DFT results

DFT (r2SCAN) predicts that a Se(Cu) center in stannite-type Cu2ZnSiTe4 (1 of 10 replaced) has a substitution energy of 1.89 eV. MACE-MPA-0 (machine-learned potential) gives a Fe(Co) center in intermetallic Co2In3 (P-3m1) (1 of 12 replaced) a substitution energy of 0.34 eV. TM predicts that a P(O) center (site 1 of 2) in molybdenum(IV) oxide (MoO2) (R3m) (1 of 24 replaced) (remark: doubtful: it includes the strain energy of another functional's geometry) has a substitution energy of 3.71 eV. PET-OMat-S (machine-learned potential) gives a Co(Pt) center in YPt2B (yttrium platinum boride) (P3212) (1 of 18 replaced) a substitution energy of 1.36 eV. SevenNet-0 (machine-learned potential) gives a Hf(In) center in chalcopyrite silver indium ditelluride (1 of 8 replaced) a substitution energy of -0.10 eV. MACE-MPA-0 (machine-learned potential) predicts that a Ca(Mg) center in ordered Mg0.5Hg0.5O (R-3m) (1 of 13 replaced) has a substitution energy of -0.75 eV. PET-OMAD-S (machine-learned potential) predicts that a Ga(Pt) center (next to 3 Pt and 3 Te) in mitrofanovite Pt3Te4 (R-3m) (1 of 12 replaced) has a substitution energy of 0.31 eV. PET-OMat-S (machine-learned potential) gives a Zn(Mg) center in intermetallic MgLaSn2 (I-42m) (1 of 8 replaced) a substitution energy of 0.43 eV. DFT (PBEsol) predicts that a Eu(Gd) center in gadolinium orthovanadate (GdVO4) (I41/amd) (1 of 6 replaced) has a substitution energy of 1.65 eV. optB88-vdW predicts that a Ta(Nb) center (site 2 of 5) in Nb5CrCN5 (Pm) (1 of 10 replaced) (remark: not the ground state; doubtful: it includes the strain energy of another functional's geometry) has a substitution energy of -0.09 eV. SCAN+rVV10 gives a Si(Pt) center in A15 Mo3Pt (1 of 8 replaced) (remark: doubtful: it includes the strain energy of another functional's geometry) a substitution energy of -0.52 eV. DFT (PBEsol) predicts that a Sb(C) center in rhombohedral silver fulminate (AgNCO) (1 of 6 replaced) has a substitution energy of 0.81 eV.